Calculated properties

Within DFT (PBE), the Al-Rh compound AlRh [C2/m, no. 12] is found to have an average distance from the Al site to its 12 nearest neighbors of 2.734 Å. Within DFT (PBEsol), the Al-Ag-Sn compound Al<sub>3</sub>AgSn [Cm, no. 8] is found to have an average distance from the Al site to its 12 nearest neighbors of 2.941 Å. Within DFT (PBE), Mo3Fe3AlGe [Pm] is found to have an average distance from the Al site to its 12 nearest neighbors of 2.711 Å. Within DFT (PBEsol), the Mg-Al compound Mg<sub>5</sub>Al [P2/m, no. 10] is found to have an average distance from the Al site to its 12 nearest neighbors of 3.059 Å.